First-principles data

Task: estimate the revPBE+D3 result for Be (beryllium) (space group No. 194) (remark: the same as without the splitting, since it has no polar mode).
Answer: highest Γ-point phonon frequency including LO-TO splitting 807 cm^-1

Q: What does OFR2 give for Ta4AlC3 (space group No. 194) (remark: the same as without the splitting, since it is a metal in OFR2)?
A: The highest Γ-point phonon frequency including LO-TO splitting is 708 cm^-1.

Q: What does revPBE give for rocksalt lead(II) telluride (space group No. 225)?
A: The highest Γ-point phonon frequency including LO-TO splitting is 105 cm^-1 and the zone-center LO phonon frequency is 105 cm^-1.
Experiment gives it a zone-centre LO phonon of 114 cm⁻¹ (unscreened LO frequency).

Task: estimate the r²SCAN0 result for Cs2SO4 (caesium sulphate) (space group No. 62).
Answer: highest Γ-point phonon frequency including LO-TO splitting 1207 cm^-1

Task: estimate the RPBE result for hcp Mg (space group P63/mmc) (remark: the same as without the splitting, since it has no polar mode).
Answer: highest Γ-point phonon frequency including LO-TO splitting 243 cm^-1

Task: estimate the revPBE+D3 result for α-sodium iridate (remark: the same as without the splitting, since it is a metal in revPBE+D3).
Answer: highest Γ-point phonon frequency including LO-TO splitting 538 cm^-1

Q: What does r²SCAN+D3 give for Cu3N (cuprous nitride) (space group No. 221)?
A: The highest Γ-point phonon frequency including LO-TO splitting is 696 cm^-1 and the zone-center LO phonon frequency is 696 cm^-1.

Q: What does HSE06 give for wolframite-type magnesium tungsten oxide (space group No. 13)?
A: The highest Γ-point phonon frequency including LO-TO splitting is 945 cm^-1.

Task: estimate the PBE result for spinel zinc gallium oxide (space group No. 227).
Answer: highest Γ-point phonon frequency including LO-TO splitting 660 cm^-1

Q: What does vdW-DF-cx give for 312 MAX phase Ti3GeC2 (remark: the same as without the splitting, since it is a metal in vdW-DF-cx)?
A: The highest Γ-point phonon frequency including LO-TO splitting is 676 cm^-1.

Q: What does BLYP give for rocksalt strontium sulphide?
A: The highest Γ-point phonon frequency including LO-TO splitting is 270 cm^-1 and the zone-center LO phonon frequency is 270 cm^-1.
Experiment gives it a zone-centre LO phonon of 282 cm⁻¹.

Task: estimate the r²SCAN, harmonic result for anatase (titania).
Answer: highest Γ-point phonon frequency including LO-TO splitting 860 cm^-1

Q: What does r²SCAN give for chalcopyrite zinc tin diphosphide (space group No. 122)?
A: The highest Γ-point phonon frequency including LO-TO splitting is 360 cm^-1.

Task: estimate the revPBE+D3 result for scheelite SrWO4 (space group I41/a).
Answer: highest Γ-point phonon frequency including LO-TO splitting 905 cm^-1

Task: estimate the r²SCAN+D3 result for RbFeMo2O8 (space group P-3m1) (remark: D3 may have made this false; with HSE06's ε∞).
Answer: highest Γ-point phonon frequency including LO-TO splitting 972 cm^-1

Q: What does revPBE give for Cs2SnI6 (cesium hexaiodostannate(IV)) (space group No. 225)?
A: The highest Γ-point phonon frequency including LO-TO splitting is 158 cm^-1.

Q: What does r²SCAN+D3 give for HgCl (dimercury dichloride) (space group No. 139)?
A: The highest Γ-point phonon frequency including LO-TO splitting is 279 cm^-1.

Q: What does r²SCAN, harmonic give for wurtzite GaN (space group P63mc)?
A: The highest Γ-point phonon frequency including LO-TO splitting is 739 cm^-1.
Experiment gives it a zone-centre LO phonon of 740 cm⁻¹ (wurtzite, single crystal, 298 K, E1, Raman scattering).

Task: estimate the PBE+U result for SrFe2As2 (strontium iron arsenide) (space group No. 139).
Answer: highest Γ-point phonon frequency including LO-TO splitting 244 cm^-1

Task: estimate the r²SCAN result for Ag2MoO4 (space group Fd-3m).
Answer: highest Γ-point phonon frequency including LO-TO splitting 866 cm^-1

Q: What does r²SCAN, harmonic give for T′-neodymium copper oxide (space group No. 139) (remark: with Born charges and ε∞ in PBEsol+U)?
A: The highest Γ-point phonon frequency including LO-TO splitting is 564 cm^-1.

Q: What does HSE06+D3 give for xenotime erbium orthophosphate?
A: The highest Γ-point phonon frequency including LO-TO splitting is 1225 cm^-1.

Task: estimate the HSEsol result for cubic perovskite strontium titanium oxide.
Answer: highest Γ-point phonon frequency including LO-TO splitting 805 cm^-1

Q: What does r²SCANh give for Cs2HfF6 (caesium hexafluorohafnate) (space group No. 164)?
A: The highest Γ-point phonon frequency including LO-TO splitting is 587 cm^-1.

Task: estimate the HSE06 result for rocksalt potassium iodide.
Answer: highest Γ-point phonon frequency including LO-TO splitting 131 cm^-1 and zone-center LO phonon frequency 131 cm^-1
When it is measured, the zone-centre LO phonon is 138 cm⁻¹ (derived from TO frequency and measured dielectric constants, Lyddane-Sachs-Teller relation).

Q: What does B3LYP give for RbClO3 (space group R3m)?
A: The highest Γ-point phonon frequency including LO-TO splitting is 1012 cm^-1.

Q: What does r²SCAN+rVV10 give for GdFeO3 (gadolinium ferrite) (space group No. 62) (remark: with HSE06's ε∞)?
A: The highest Γ-point phonon frequency including LO-TO splitting is 674 cm^-1.

Q: What does PBE+D3 give for V2GeC MAX phase (remark: the same as without the splitting, since it is a metal in PBE+D3)?
A: The highest Γ-point phonon frequency including LO-TO splitting is 696 cm^-1.

Task: estimate the PBE+D3 result for Li2ZrF6 (dilithium hexafluorozirconate) (space group No. 162).
Answer: highest Γ-point phonon frequency including LO-TO splitting 614 cm^-1

Task: estimate the rVV10 result for 1T-titanium(IV) selenide (space group No. 164) (remark: the same as without the splitting, since it is a metal in rVV10).
Answer: highest Γ-point phonon frequency including LO-TO splitting 279 cm^-1

Task: estimate the PBEsol, harmonic, on the crystal relaxed again in that result for zincblende gallium(III) phosphide.
Answer: highest Γ-point phonon frequency including LO-TO splitting 389 cm^-1 and long-wavelength transverse optical (TO) phonon frequency 357 cm^-1
In experiments on it, the zone-centre LO phonon is 50.1 meV (300 K) and the zone-centre TO phonon is 366 cm⁻¹ (zincblende, 298 K).

Q: What does r²SCAN+D4 give for chalcopyrite copper indium disulfide (space group No. 122)?
A: The highest Γ-point phonon frequency including LO-TO splitting is 344 cm^-1.